Simulation summary

DFT-PBEsol gives Pb2HfZrO6 [P4mm, no. 99] (1 + 1 superlattice) a hole mass (harmonic mean over directions) of 0.566 m_e.
DFT-HSE06 gives an ultrathin sheet of Ga2TeSe (two layers, parallel, Te over Se) a theoretical smallest direct gap of 1.674 eV.
DFT (LDA) gives K2TaNbO6 [Fm-3m, no. 225] (1 + 1 superlattice) a volume of 12 Å³/atom.
DFT-PBEsol predicts that NaLaTiSnO6 [P4/mmm, no. 123] (2 + 2 superlattice) (remark: doubtful) has a hole mass (harmonic mean over directions) of 1.937 m_e.
PBE+D3(BJ) predicts that an ultrathin sheet of Bi2S3 (two layers, parallel, S over S) has a binding energy of the two layers of 0.199 J/m².
PBE+D3(BJ) gives an ultrathin sheet of GaS a lattice constant a of 3.587 Å, a mean distance to the nearest neighbour of 2.343 Å and a height between the outermost atoms of 4.641 Å.
PBE+D3(BJ) predicts that a sheet of MoSe2 (two layers, turned 180°, Se over Mo) has an electron affinity of 4.0 eV.
DFT-PBE gives FeNiB2 [Pmn21] a volume of 8 Å³/atom.